Computed values

## SiH₂I₂ on IrSi(011) (axes b < a < c), Si termination, precovered with 19.1 Ir per nm², 1.57 nm² cell
rev-vdW-DF2 results
remark: it may split as it lands
d_min(I–Ir), adsorbate I to surface Ir: 2.65 Å
d_max(I-Si) within the adsorbate: 2.52 Å
Si–H bond length in the adsorbate: 1.49 Å